Calculated properties

compound, space group, case, method, remark, result
wurtzite GaN, "P63mc, No. 186", "(Si_Ga–Li_Ga) defect complex, most stable configuration of each charge state", DD-r²SCAN, not checked against measurements, "minimum principal component of the elastic dipole tensor for q = 0 (positive = expansive) -6.2 eV; P2 (q = 0), elastic dipole tensor eigenvalue with P1 ≤ P2 ≤ P3 (positive for expansion) -3.0 eV; maximum eigenvalue of the elastic dipole tensor Pij for q = 0 (positive = expansive) -2.4 eV"
an O vacancy with 2 N in place of 2 O beside it near the interface of amorphous SiO2 on β-Ga2O3(-201), -, 1.0 Å into the β-Ga2O3 from interface 1, DFT-r2SCAN, one site in one model; shallow levels aren't counted; involves a charge at which two N have bonded as N2 or its anion; the defect moves or rebonds away from this site; includes a wider rearrangement of the stack, stable charge with the Fermi level at the VBM of β-Ga2O3 4 e; stable charge state q for EF at conduction-band minimum of β-Ga2O3 0.00 e